| Compound | Symmetry | Functional | Result |
|---|---|---|---|
| WOF3 | Immm | r2SCAN+rVV10 | largest atomic magnetic moment 0.28 Bohr magnetons; magnetisation μ0M 0.12 T; Fermi-level spin polarization magnitude 65 %; energy of the lowest non-ferromagnetic order relative to the ferromagnetic state 8 meV per magnetic atom |
| BeCuRb2Cl6 | P21/m | r2SCAN+rVV10 | largest atomic magnetic moment 0.58 Bohr magnetons; magnetisation μ0M 0.00 T; energy of the lowest non-ferromagnetic order relative to the ferromagnetic state -9 meV per magnetic atom |